{"formula": "MgO(100) at zero adsorbate coverage", "case": "reaction Mg* + CH3SH(g) → Mg(SCH3)* + H* (on O) at a top Mg atom (originally bonded to 5 O), in-plane supercell area: 1.41 nm2", "xc": "HSE06-D3(BJ)//r²SCAN+rVV10", "remark": "not checked against measurements", "ΔE_uptake of the ligand [eV]": -0.74}
{"formula": "In-Ga-Zn oxide (amorphous, 1:2:1 metal atomic ratio)", "case": "Zn atom (bonded to 4 O at 1.90 to 2.00 Å), quenched sample no. 3, free of defects", "xc": "HSE06 on r²SCAN geometries", "remark": "such values missed their lab check; a learned potential made the glass", "C_Q(⁶⁷Zn) [MHz]": 17.6}
{"formula": "uncovered Mo(110) surface", "case": "reaction AlHMe2 → AlMe2* + H* (dissociative adsorption), 1.12 nm² simulation cell", "xc": "r²SCAN+rVV10", "net charge of the reacting Al atom from Bader analysis of the transition state [e]": 1.90, "net charge of the reacting H atom from Bader analysis of the transition state [e]": -0.54}
{"formula": "single Br atom on free-standing single-layer 1H-WS₂ with a monovacancy in the upper S plane", "case": "where it lands from above", "xc": "rev-vdW-DF2 on r²SCAN+rVV10 geometries", "total m_spin [μ_B]": 1}
{"formula": "reaction Ir(cod)* + O* → Ir(cyclo[CCH2CH2CHCHCH2CH2CH])* + OH* on Ir(211)", "case": "cod: 1,5-cyclooctadiene", "xc": "optB88-vdW//rev-vdW-DF2", "remark": "this method puts whole depositions too far uphill", "reaction energy at infinite separation of the adsorbed species [eV]": -0.27}
{"formula": "CH₂C on β-Mo₂N(001) with both Mo and N atoms in the terminating layer", "xc": "optB88-vdW//rev-vdW-DF2", "remark": "the same calculation in rev-vdW-DF2 missed its lab check", "formation energy relative to CH₄(g) and H₂(g) [eV]": 1.26}
{"formula": "InGaZnO₄ quenched into the amorphous state at 270 K ps⁻¹", "case": "H atom (neighbours Zn at 1.74 Å (which has 4 O), In at 2.06 Å (5 O); nearest O at 2.33 and 2.42 Å) with the most spin in its sphere at interstitial H (charge 0; as H on metal; nearest metals Zn at 1.7 Å, In at 2.1 Å, Ga at 2.7 Å, Zn at 2.8 Å and Ga at 3.0 Å)", "xc": "LAK on r²SCAN geometries", "remark": "a learned potential made the glass; the structure isn't a minimum in HSE06; this form is never the stable one in HSE06", "¹H isotropic hyperfine coupling constant [MHz]": 698, "weakest principal hyperfine coupling to the hydrogen-1 nucleus [MHz]": 695, "A_mid(¹H) (hyperfine principal value of intermediate magnitude) [MHz]": 697, "principal value of A(¹H) with the largest magnitude [MHz]": 702}
{"formula": "In-Ga-Zn oxide (amorphous, 3:1:2 metal atomic ratio)", "case": "O atom (bonded to 2 In and 2 Zn at 1.98 to 2.27 Å), quenched sample no. 1, free of defects", "xc": "DFT (r2SCAN)", "remark": "such values missed their lab check; a learned potential made the glass", "¹⁷O quadrupolar coupling constant C_Q [MHz]": 2.95, "quadrupole asymmetry parameter η": 0.74}
{"formula": "CH₂NH adsorbate on a Si/Ti-terminated (131) slab of C54-type TiSi₂ (bulk axes a < b < c)", "xc": "optB88-vdW//rev-vdW-DF2", "remark": "the same calculation in rev-vdW-DF2 missed its lab check on binding energies", "Gibbs free energy change on adsorption (harmonic) at 200 °C and 10 Pa [eV]": -0.85, "Gibbs free energy change on adsorption (harmonic) at 300 °C and 10 Pa [eV]": -0.57, "Gibbs free energy change on adsorption (harmonic) at 400 °C and 10 Pa [eV]": -0.30}
{"formula": "fragmentation of adsorbed Nb(CH₃O)₃ into Nb(CH₃O)₂ and CH₃O adspecies on Si-terminated NbSi₂(101̄2)", "xc": "rev-vdW-DF2", "remark": "this method puts whole depositions too far uphill", "reaction energy at infinite separation of the adsorbed species [eV]": -0.41}
{"formula": "Ta((CH3)3CN)(CH3NCH2)(N(CH3)2)2 adsorbed on N-terminated ε-TaN(10-11)", "xc": "optB88-vdW//rev-vdW-DF2", "remark": "the same calculation in rev-vdW-DF2 missed its lab check", "formation energy w.r.t. Ta(s) + CH₄(g) + NH₃(g) + H₂(g) [eV]": 3.11}
{"formula": "reaction IrF(CO)₃(g) → Ir(CO)₃(g) + F(g)", "xc": "B2GP-PLYP-D3(BJ)//ωB97X-D3(BJ)", "remark": "not checked against measurements", "bond cleavage energy at 0 K [eV]": 4.64}
{"formula": "the aqueous reaction H2O2 + [B(OH)4]⁻ → H2O + [B(OH)3(OOH)]⁻", "case": "undissociated molecules at 1 mol/L in pure water, no explicit solvent", "xc": "r²SCAN-D4/SMD//B3LYP-D4", "remark": "checked against only a few measurements", "ΔG at 25 °C [kJ mol⁻¹]": -16.8}
{"formula": "B-Nb2O5", "sg": "C2/c", "case": "interstitial Na", "xc": "r²SCAN with HSE06 band edges", "remark": "a lower state may be missing; such peaks were too low in GaN", "vertical emission energy for radiative hole capture by the 0 state [eV]": 3.15}
{"formula": "Ga-P bond breaking by OH⁻(aq) in GaP modeled as a Ga(OH)₂(H₂O)-PH₂ cluster", "case": "reactants plus 6 explicit H2O, etchant conc. 1 M, hydrolysis route", "xc": "ωB97M-V/C-PCM//B3LYP-D4", "remark": "this method missed its lab check; includes the metal's uptake of water; the metal may hold too few waters", "ΔG of the reactant complex vs. separated reactants (25 °C) [kJ mol⁻¹]": -74.7, "Gibbs energy of the first transition state relative to the separated reactants (Ga-P breaks, 25 °C) [kJ/mol]": 10.4, "Gibbs energy of the intermediate relative to the separated reactants (with the bond broken and no new group other than water on the metal, 25 °C) [kJ/mol]": 8.3, "G(product complex) − G(separated reactants) at 25 °C [kJ mol⁻¹]": -73.6}
{"formula": "H-covered silicon (001) surface with 2×1 periodicity, apart from the reaction site, containing one subsurface Ge atom just under the reaction site", "case": "reaction Cl* + H* → HCl(g) (recombinative desorption) at neighbouring atoms of two dimers in one row (Si-Cl and Si-H), 2.36 nm² simulation cell", "xc": "transition-state theory on rev-vdW-DF2//r²SCAN+rVV10", "remark": "r2SCAN+rVV10 missed its lab check on barriers; the products lie above the transition state", "log₁₀ of the first-order rate constant for barrier crossing at 400 °C, in s⁻¹": -6.4, "log₁₀ of the first-order rate constant for barrier crossing at 600 °C, in s⁻¹": -1.7, "log₁₀ of the first-order rate constant for barrier crossing at 800 °C, in s⁻¹": 1.2, "log₁₀ of the first-order rate constant for barrier crossing at 1000 °C, in s⁻¹": 3.2}
{"formula": "single W vacancy in suspended monolayer 2H-WS₂ subjected to 4% equibiaxial tension", "xc": "rev-vdW-DF2", "remark": "not checked against measurements", "uncharged-defect formation energy (μ_W from bulk bcc W) [eV]": 5.74, "ΔE_f, neutral charge state, W-rich conditions [eV]": 5.74, "ΔE_f, neutral charge state, S-rich conditions [eV]": 3.39}
{"formula": "gaseous RuF2(CO)2", "case": "name: dicarbonyldifluororuthenium", "xc": "B2GP-PLYP-D3(BJ)//ωB97X-D3(BJ)", "remark": "not checked against measurements; a ground state's spin is unsure", "vertical IE [eV]": 10.20, "adiabatic IP [eV]": 9.26, "VEA [eV]": 1.95, "AEA [eV]": 3.50}
{"formula": "5-atom Pt cluster on the TiN(111) surface terminated with a monolayer of NH substituting for the next N layer", "case": "no reaction with the surface", "xc": "r²SCAN+rVV10", "remark": "this method missed its lab check; a lower flat form between the capping groups may have been missed; a larger cell may hold a lower, longer shape; rests on an intact structure that is metastable against reacting with the surface; an idealized termination", "energy of the heaped or upright form less the flat-lying form [eV]": -1.00}
{"formula": "RhIn3", "sg": "P42/mnm", "case": "r2SCAN structure", "xc": "hybrid DFT (HSE06)", "⟨v_F⟩ [×10⁵ m/s]": 6.73}
{"formula": "gas-phase dissociative electron attachment e⁻ + n-C3F7I → n-C3F7⁻ + I", "case": "parent molecule: heptafluoro-1-iodopropane", "xc": "r²SCAN-D4//ωB97X-D3(BJ)", "remark": "not checked against measurements", "thermochemical threshold at 0 K [eV]": 0.34}
{"formula": "Mn substituting for Rh at the Σ3 (111)[1-10] symmetric tilt grain boundary in CsCl-type RhAl", "case": "one solute atom per 0.61 nm²", "xc": "RPBE", "remark": "not checked against measurements", "min E_seg vs. substitutional solute in bulk RhAl (E_seg < 0: segregation favored) [eV]": 0.03}
{"formula": "gas-phase dissociative electron attachment e⁻ + SiF3(NEtMe) → SiF3⁻ + NEtMe", "xc": "ωB97M-V//ωB97X-D3(BJ)", "remark": "not checked against measurements", "thermochemical threshold at 0 K [eV]": 2.02}
{"formula": "free pair of neutral neon and tin atoms", "case": "positive sign corresponds to δ+ on Sn, lowest electronic state obtained", "xc": "scalar-relativistic r²SCAN", "dipole at 0.2 Å internuclear separation [D]": -1.28, "dipole at 0.25 Å internuclear separation [D]": -1.99, "dipole at 0.3 Å internuclear separation [D]": -2.67, "dipole at 0.35 Å internuclear separation [D]": -3.42, "dipole at 0.4 Å internuclear separation [D]": -2.27, "dipole at 0.45 Å internuclear separation [D]": -1.79}
{"formula": "cubic Ca", "sg": "No. 229", "experiment": "a = 4.48 Å (β, bcc, above 443 C)", "xc": "DFT (r2SCAN)", "remark": "the lattice has imaginary phonons at 295 K in one or more functionals", "a-axis length [Å]": 4.424}
{"formula": "bare Ru(0001) slab", "case": "reaction HfCl4 → HfCl3* + Cl* at a full inhibitor layer of hexafluoroacetylacetone (enol) (bound by Hhfac → C5HO2F6* + ½ H2; 2.5 per nm²), less one molecule per cell,, in-plane cell area 1.57 nm², pressure of the gas 10 Pa", "xc": "transition-state theory on r²SCAN+rVV10", "remark": "not checked against measurements; the product can fall back, so it assumes a further step that takes 1 s; with estimated vibrations", "log₁₀ of the net reaction rate per surface site (s⁻¹) at 150 °C, side reactions ignored": -2.7, "log₁₀ of the net reaction rate per surface site (s⁻¹) at 250 °C, side reactions ignored": -2.1, "log₁₀ of the net reaction rate per surface site (s⁻¹) at 350 °C, side reactions ignored": -1.6}
{"formula": "the aqueous cleavage of the Ge-Si bond of GeH-Si at a corner of a ten-atom cage cut from silicon and capped with H, as on a (111) face, with Si elsewhere (a cluster model of SiGe) by HF", "case": "3 further explicit waters, etchant at 1 mol/L, direct path with no adduct", "xc": "PBE0-D3(BJ)/SMD//B3LYP-D4", "remark": "this method missed its lab check", "ΔG of the reactant complex vs. separated reactants (25 °C) [kJ mol⁻¹]": 27.0, "Gibbs energy of activation Δ‡G at 25 °C referenced to the separated reactants (Ge–F bond making, Ge–Si bond breaking, hydrogen transfer) [kJ mol⁻¹]": 186.2, "G(product complex) − G(separated reactants) at 25 °C [kJ mol⁻¹]": 60.1}
{"formula": "orthorhombic Rh2 Si1", "sg": "No. 62", "xc": "LAK", "remark": "not checked against measurements", "areal ballistic conductance for transport normal to the (001) plane [×10¹⁵ S/m²]": 0.585, "areal ballistic conductance for transport normal to the (100) plane [×10¹⁵ S/m²]": 0.489, "areal ballistic conductance for transport normal to the (010) plane [×10¹⁵ S/m²]": 0.481, "areal ballistic conductance for transport normal to the (110) plane [×10¹⁵ S/m²]": 0.485, "areal ballistic conductance for transport normal to the (101) plane [×10¹⁵ S/m²]": 0.536, "areal ballistic conductance for transport normal to the (011) plane [×10¹⁵ S/m²]": 0.523}
{"formula": "dual cation-doped m-Hf₀.₅Zr₀.₅O₂ (P21/c) with Al on 3.12% and Y on 3.12% of cation sites and charge-compensating vacancies on 1.56% of O sites", "case": "relaxed lattice parameters and positions (zero stress), one Hf₁₅Zr₁₅AlYO₆₃ SQS, no configurational averaging", "xc": "r²SCAN+rVV10", "unit-cell angle β [deg]": 99.4, "cell volume normalized per cation site [Å³]": 34.59}
{"formula": "cubic Rh", "sg": "No. 225", "case": "substitutional Cu solute on the Rh site at a coherent (111) twin boundary", "xc": "PBEsol on r²SCAN geometries", "remark": "not checked against measurements", "segregation energy at the site closest to the fault plane (negative = bound) [eV]": -0.082}
{"formula": "Zn₂SiO₄ with an amorphous structure", "case": "reaction Si-O + HF → Si-F + H-O of one molecule with one Si-O bond, lowest among the bonds of this kind examined", "xc": "r²SCAN+rVV10", "remark": "barely checked against measurements; a learned potential made the glass; probably about 0.2 eV too low, to judge by coupled cluster on molecules; the search is unsure in glasses with a metal; the molecule may have easier ways to react; a higher saddle may lie on the way", "energy of the activated complex relative to the free gas and the bare glass [eV]": -0.63}
{"formula": "C dangling bond with three Si back bonds near the interface of SiO₂ on 4H-SiC{0001} polar faces", "case": "distance from interface 2 1.0 Å, within 4H-SiC, (0001̄) C-face in contact with SiO₂", "xc": "hybrid DFT (HSE06)", "remark": "one site in one model; this method failed its lab check", "Hubbard U of the defect level, U_eff, with q = 0 as the middle charge state [eV]": 1.96}